Calculated properties

According to CCSD(T)//ωB97X-D3(BJ), the gas-phase dissociative electron attachment e⁻ + Mo(NtBu)(OH) → Mo(NtBu) + OH⁻ (remark: not checked against measurements; some of this molecule's thresholds have a large triples correction; a ground state's spin is unsure; spin-contaminated) has a thermodynamic threshold (T = 0 K) of 3.25 eV.
According to RPBE on r²SCAN geometries, vacancy-mediated Ag diffusion in tetragonal iridium oxide (IrO₂) (P4₂/mnm) (replacing iridium, with an iridium-site vacancy as its partner) (remark: the same calculation in r2SCAN missed its lab check; a structure wasn't relaxed in its final electronic state) has an activation energy of diffusion at a fixed vacancy concentration of 3.93 eV.
At the ωB97M-V/SMD//B3LYP-D4 level, the wet-etch step in which aqueous HF₂⁻ breaks the Si-O bond of the SiO₂ cluster model SiF₃-OSiH₃ (6 added explicit waters, c(etchant) = 1 mol/L, along the associative path) (remark: this method missed its lab check) shows a free energy of the pre-reaction complex with respect to the isolated reactants at 25 °C of 21.8 kJ/mol, a Gibbs energy of activation for TS1 measured from the separated reactants (Si-F formation and H transfer, 25 °C) of 29.4 kJ/mol, a Gibbs free energy of the first intermediate (adduct) relative to the separated reactants at 25 °C of -22.9 kJ/mol, a ΔG(separated reactants → TS2) for Si–F bond formation with transfer of H at 25 °C of -4.4 kJ/mol, a Gibbs free energy of the second intermediate (adduct) relative to the separated reactants at 25 °C of -34.6 kJ/mol and a free energy of adduct intermediate IM3 with respect to the isolated reactants at 25 °C of -43.5 kJ/mol.
At the HSE06 on r²SCAN geometries level, an O atom (bonded to 2 In and 2 Zn; 2.51 Å from the defect) at interstitial H (charge -1; as a hydroxyl; nearest metals Zn at 2.5 Å, Zn at 2.6 Å, Zn at 2.6 Å, In at 2.7 Å and In at 2.8 Å) in amorphous oxide of In and Zn in the atomic ratio 2:1 (remark: such values missed their lab check; a learned potential made the glass; it may ionize in a larger cell; metals trap two of the electrons, and in HSE06 such forms are almost never as stable as charge +1) shows a C_Q(¹⁷O) of -2.20 MHz.
At the BEEF-vdW on rescaled rev-vdW-DF2 geometries level, a single Rh_Ru defect on a site 2.3 Å under the stepped (10-15) surface of Ru (remark: the same calculation in rev-vdW-DF2 missed its lab check on pure metals) shows a formation energy of substitutional Rh on the Ru site (referenced to the elemental solids) of 0.13 eV and a solute segregation energy (zero at the corresponding site 3.9 Å deep, negative where this site is more stable) of 0.13 eV.
At the r2SCAN level, an O atom (bonded to 1 Ga and 2 Zn at 1.82 to 2.04 Å) in amorphous oxide of Ga and Zn in the atomic ratio 1:1 (pristine structure from quench run 7) (remark: such values missed their lab check; a learned potential made the glass) shows a C_Q(¹⁷O) of 5.26 MHz and an asymmetry parameter η of the electric field gradient tensor of 0.51.
At the PBEsol ΔSCF on r²SCAN+rVV10 geometries level, an F atom (in C5HF6O2; bonded to C; one of 6 alike) of reacted hexafluoroacetylacetone (enol) (split into C5HF6O2 (on Ti) and H (on O)) on clean (101) face of TiO₂ in the anatase structure (coverage = 0.86/nm2) (remark: not checked against measurements; other products may be lower) shows a core-level F 1s binding-energy shift relative to F bonded to C in gaseous Hhfac, a mean over 6 such atoms of -1.10 eV.
According to HSE06 on r²SCAN geometries, an In atom (bonded to 6 O at 2.10 to 2.32 Å) in amorphous In-Zn oxide (In:Zn = 1:1) (defect-free, quenched sample 7) (remark: such values missed their lab check, which had only other elements; a learned potential made the glass) has a ¹¹⁵In NMR quadrupolar coupling parameter C_Q of -186 MHz.
According to PBEsol, the band of the Si-H stretch of SiH bonded to three Si (2 modes per cell) beside the reacting site before the step Ge2H6(g) → GeH3* + GeH3* (at two bonded surface atoms (bare Si and bare Ge)) on otherwise hydrogen-covered silicon (110) face (A_cell = 1.3 nm²) (remark: not checked against measurements) has an IR band intensity per simulation cell (electric field along the surface normal) of 16 km/mol.
At the PBEsol + Landauer transport level, Ti at the (114)[1-10] Σ9 STGB of fcc Ir (replacing Ir, 3.19 solute atoms per nm²) (remark: the same calculation in r2SCAN missed its lab check on pure metals' clean boundaries; a lower structure may exist; may not be converged) shows a solute contribution to the specific grain boundary resistance of 0.187 fΩ m², an area-specific resistance of 0.730 fΩ m², a mean electron reflectance of 60.1 % and a ballistic Landauer conductance per unit area of 0.8238 ×10¹⁵ S/m².
According to PBEsol on HSE06 geometries, Pd on Al's site in wurtzite AlN (P63mc) (charge +2, spin 1/2, about Cs symmetry, nucleus: Al with 4 N at 1.87 to 1.96 Å, 3.21 Å from the atom with the most spin, mean of 2 alike) has a ²⁷Al CQ of 5.82 MHz and an integrated spin magnetization in the atom's Voronoi volume of 0.003 electrons.
According to r2SCAN, Al on Hf's site next to interstitial Cu in monoclinic HfO2 (P21/c) (charge -2) has a partial charge q from Bader analysis of one O atom 3.1 Å away from the defect center, the lower in signed value of 2 types there of -1.37 e, a Bader charge on a single O atom at 3.1 Å from the defect centre, the higher of 2 distinct values there of -1.31 e, an average Bader charge of 2 O atoms 3.3 Å from the defect center of -1.31 e, a net Bader charge of one hafnium atom located 3.3 Å from the centre of the defect of 2.60 e, a net Bader charge of one hafnium atom located 3.7 Å from the centre of the defect of 2.46 e and a net Bader charge of one oxygen atom located 3.7 Å from the centre of the defect of -1.35 e.